{"compound": "otherwise clean Si(001)-2×1", "system": "reaction SiH2CH3* → SiH(CH3)* + H* (decomposition of an adsorbed fragment; the group's H moves to a surface Si atom that is bonded to its site, and its Si atom bonds to a surface Si atom that is bonded to its site) at neighbouring atoms of two dimers in one row (Si-SiH2CH3 and Si-H), 2.36 nm² cell", "method": "transition-state theory on RPBE//r²SCAN+rVV10", "remark": "r2SCAN+rVV10 missed its lab check on barriers; a bare dimer is flat rather than buckled in some state", "log10 of the rate constant of crossing the barrier in s⁻¹ (400 °C)": 8.4, "log10 of the rate constant of crossing the barrier in s⁻¹ (600 °C)": 9.3, "log10 of the rate constant of crossing the barrier in s⁻¹ (800 °C)": 9.8, "log10 of the rate constant of crossing the barrier in s⁻¹ (1000 °C)": 10.1}
{"compound": "α-cristobalite SiO2(101) with 4.9 single silanols per nm²", "system": "reaction O-H* + SiMe3(OMe) → O-SiMe2(OMe)* + CH4 (first ligand exchange), 1.63 nm² cell", "method": "transition-state theory on rev-vdW-DF2//r²SCAN+rVV10", "remark": "r2SCAN+rVV10 missed its lab check on barriers", "log10 of the rate constant of crossing the barrier in s⁻¹ (from the adsorbed state, 100 °C)": -12.6, "log10 of the rate constant of crossing the barrier in s⁻¹ (from the adsorbed state, 200 °C)": -7.4, "log10 of the rate constant of crossing the barrier in s⁻¹ (from the adsorbed state, 300 °C)": -4.1, "log10 of the rate constant of crossing the barrier in s⁻¹ (from the adsorbed state, 400 °C)": -1.7}